Simulation summary

Nb$_{3}$Ge(111)/CsICl$_{2}$(01-12) by r2SCAN+rVV10 => shortest distance across the interface 2.49 angstrom, interfacial dipole -2.02 eV
Co$_{3}$C (Pnma) by DFT (r2SCAN) => adhesion energy per unit area on MgO(001) from r2SCAN DFT 1.11 J/m², interfacial energy γ with the (001) surface of MgO calculated using the r2SCAN functional 2.28 J/m², r2SCAN wetting ratio W$_{a}$/W$_{c}$ on MgO(001) substrates 0.24
Pd$_{5}$B$_{2}$(100)/SrAg$_{5}$(11-21) by r2SCAN+rVV10 => interface separation energy 2.56 J/m², shortest distance across the interface 2.71 angstrom, contact potential 0.773 eV
W(110) deposited on C-terminated W$_{2}$C(110) by r2SCAN+rVV10 => work of interfacial separation per unit area 4.45 J/m², work of adhesion (capped at twice the metal surface energy) 4.45 J/m², Young's contact angle 82.1 °, interfacial distance 1.45 angstrom
NaCl(100) on top of DyNiSb(100) by r2SCAN+rVV10 with HSE06 band edges (remark: 4f levels left out) => valence band offset (film relative to the substrate) -5.06 eV, conduction band offset (film relative to the substrate) 1.19 eV
NbSe$_{2}$/1L ZrS$_{2}$ junction by r2SCAN+rVV10 => work per unit area to rigidly separate the interface 0.258 J/m², interlayer distance 3.31 angstrom, WF of the contact 5.76 eV, shift of the vacuum level caused by the 2D overlayer -0.0127 eV
full-Heusler ScNi$_{2}$In by DFT (r2SCAN) => shear modulus μ 60 GPa, Young's modulus E 157 GPa
monoclinic Al$_{2}$O$_{3}$(100) on top of AlInAs$_{2}$(001) [zincblende (100)] by r2SCAN+rVV10 with HSE06 band edges => valence band offset (film relative to the substrate) -3.47 eV, conduction band offset (film relative to the substrate) 1.77 eV